DFT results

A neutral cobalt vacancy defect (site 2 of 4) in orthorhombic TiTaIr2Co4 (Pmm2, #25) (32-site supercell) was studied in DFT (r2SCAN), where its mean radial displacement of the defect's first coordination shell (positive outward) equals -0.014 Å and its maximum host-atom displacement Δr_max equals 0.063 Å.
Within vdW-DF3-opt1, Zn2Sn2PBi3 (C2) is found to have a DOS near EF (about ±0.4 eV) of 0.124 states/eV per atom.
A (010) surface slab of ScHf5C6 (~10 Å slab cut parallel to the {110} planes of the cubic parent structure) was studied in DFT-PBEsol, where its a equals 5.637 Å, its lattice constant b equals 5.647 Å, its average distance from each atom to its closest neighbor equals 2.222 Å and its separation of the outermost nuclei along the surface normal equals 8.074 Å.
Within DFT-PBEsol, Mg4ZrZn5 (P4/mmm) is found to have a K0 of 66 GPa.
Within DFT (r2SCAN), the (110) surface plane of tetragonal RhPt4 (I4/m, #87) (slab thickness = 13.1 Å) is found to have a DOS near EF (about ±0.2 eV) of 1.685 states/eV per atom.
Chromium replacing vanadium (next to 3 S and 3 Se) in triclinic V2Pt2S3Se5 (P1, #1) (1 of 4 replaced) was studied in r2SCAN+rVV10, where its cell spin magnetic moment equals 5.003 μB and its largest atomic spin magnetic moment equals 2.789 μB.
tetragonal Ti5VAu2 (P-4m2, #115) was studied in vdW-DF3-opt1, where its DOS near EF (about ±0.4 eV) equals 0.984 states/eV per atom.
Tellurium replacing phosphorus in monoclinic Be2Sn2PAs3 (C2, #5) (1 of 6 replaced) was studied in r2SCAN+D3(BJ), where its calculated maximum gap around the Fermi energy equals 0.896 eV and its calculated energy gap between occupied and unoccupied states equals 0.000 eV.
The (100) surface plane of tetragonal CaNiSi3 (I4mm, #107) (slab thickness = 4.0 Å) was studied in DFT (r2SCAN), where its surface energy γ equals 1.13 J/m2.
Within AM05, boron replacing carbon (next to 2 Al) in tetragonal Y5Al3C4 (P4/mbm, #127) (12.5% B substitution) is found to have a DOS near EF (about ±0.4 eV) of 0.376 states/eV per atom.
Within PET-OMat-S (machine-learned potential), monoclinic Ag8CuSn2 (C2/m, #12) is found to have a polycrystalline shear modulus in the Voigt-Reuss-Hill approximation of 14.99 GPa, a Young's modulus E in the Hill approximation of 42.36 GPa, a highest Γ-point phonon frequency of the simulation cell of 142.9 1/cm, a ν_VRH of 0.413, a longitudinal sound speed in the polycrystalline material of 3.251 km/s and a transverse elastic wave velocity in the polycrystal of 1.253 km/s.
The (110) surface plane of full-Heusler TiMn2Ge (slab thickness = 4.1 Å) was studied in PBEsol+DMFT, where its largest long-lived d-shell local moment in the paramagnetic state equals 1.725 μB, its max. d-shell μ_inst equals 2.530 μB and its quasiparticle mass enhancement factor m*/mb equals 3.506.
Within r2SCAN+D3(BJ), a neutral iodine vacancy defect in trigonal NbVI6 (P-31m, #162) (24-atom supercell, referenced to the pure elements) is found to have a formation enthalpy of 2.24 eV.
Within DFT (r2SCAN), zirconium replacing scandium in orthorhombic BaSc2Te4 (Cmcm, #63) (1 of 8 replaced) is found to have an energy of substitution of 1.21 eV.
A neutral cobalt-on-indium antisite in cubic ScCoCuIn (F-43m, #216) (32-site supercell) was studied in DFT-PBEsol (remark: doubtful: the cells may be in different spin or electronic states, so their differences needn't come from the stated change), where its spin polarisation of the electronic states near the Fermi level equals -7.75 %, its cell spin magnetic moment equals 2.965 μB and its largest atomic spin magnetic moment equals 1.508 μB.
A neutral nickel vacancy defect in orthorhombic Mo2RhNi (Pmmm, #47) (32-site supercell) was studied in DFT (r2SCAN), where its mean radial displacement of the defect's first coordination shell (positive outward) equals -0.005 Å and its maximum host-atom displacement Δr_max equals 0.105 Å.
Within DFT (r2SCAN), a neutral arsenic-on-phosphorus antisite (site 2 of 4) in monoclinic Ga7P4As3 (Cm, #8) (42-atom supercell, referenced to the pure elements) is found to have a formation enthalpy of 0.12 eV.
The (100) surface plane of tetragonal MgY2Ga2 (P4/mbm, #127) (slab thickness = 11.0 Å) was studied in vdW-DF3-opt2 (remark: doubtful: it includes the strain energy of another functional's geometry), where its surface energy γ equals 1.46 J/m2.
Within HISS, the (101) surface of Ca2LaAu2 (P4/mbm) (7.6 Å film) is found to have a calculated band gap of 0.00 eV.
Gallium replacing zinc (12-fold site) in monoclinic Sc2Cu2Zn3 (C2/m, #12) (1 of 12 replaced) was studied in hybrid DFT (HSE06), where its energy of substitution equals -0.37 eV.
Within MACE-MPA-0 (machine-learned potential), Cs4RhO4 (I4/m) (remark: not the ground state) is found to have a volume per atom of 25.7 A^3/atom.
Within SevenNet-l3i5 (machine-learned potential), orthorhombic IrNi5CuAu (Immm, #71) is found to have a volume per atom of 12.3 A^3/atom.
Lead replacing aluminum in tetragonal ScTiCu4GaAl (P4/mmm, #123) (1 of 4 replaced) was studied in PET-MAD-S 1.6 (machine-learned potential), where its energy of substitution equals 1.76 eV.
The (10-10) surface plane of hcp Ba (P6_3/mmc, #194) (slab thickness = 3.8 Å) was studied in DFT (r2SCAN), where its DOS near EF (about ±0.2 eV) equals 2.741 states/eV per atom.